[ωB97X-D3(BJ)] gaseous AsS2⁺, singlet, rearranged, cation of: arsenic disulfide: d_min(As–S) = 2.104 Å, sulfur–arsenic–sulfur angle = 62 degrees